Within SevenNet-l3i5 (machine-learned potential), CoPtSi4 (P4/mmm) is found to have a lowest zone-center optical phonon frequency (negative if imaginary) of 114.0 cm^-1.
GaAl2PAs2 (Cm) was studied in DFT-PBEsol, where its lowest zone-center optical phonon frequency (negative if imaginary) equals 84.20 cm^-1.
Al4ScLuO8 (C2/m) was studied in PET-OMat-S (machine-learned potential), where its lowest zone-center optical phonon frequency (negative if imaginary) equals -206.2 cm^-1.
Al8Cu3Co (C2) was studied in SevenNet-0 (machine-learned potential), where its lowest zone-center optical phonon frequency (negative if imaginary) equals 44.43 cm^-1.